Compound & Symmetry & Theory & g(E$_F$) [per eV per atom] \\
\hline
Ba2 Pd3 Zn5 & Ibam, orthorhombic & DFT-r2SCAN & 0.38 \\
Ge2 Se1 Te3 Y6 & C2/m, monoclinic & r2SCAN+rVV10 & 0.33 \\
Ga3 Rh2 Sc1 & Cmcm, orthorhombic & DFT-r2SCAN & 0.37 \\
CaNiH3 & Pm-3m & DFT-r2SCAN & 0.16 \\
C2 Nb4 Zn1 & Cmcm, orthorhombic & DFT-r2SCAN & 0.41 \\
Ba1 N2 Pu1 & P6$_3$/mmc, hexagonal & DFT-r2SCAN & 0.031 \\
Ag3 Sc4 Sn1 & P4/mmm, tetragonal & DFT-r2SCAN & 0.76 \\
Mg1 Rh1 V1 & P4/nmm, tetragonal & DFT-r2SCAN & 0.47 \\
Ba4 O12 Pt3 Y1 & C2/m, monoclinic & DFT-r2SCAN & 0.40 \\
Ag1 S3 Sb2 Te1 & R$\bar{3}$m, rhombohedral & r2SCAN+rVV10 & 0.34 \\
Ca5 Sr6 & Immm, orthorhombic & DFT-r2SCAN & 1.08 \\
Co1 Fe1 Ti6 & I4/mmm, tetragonal & DFT-r2SCAN & 1.02 \\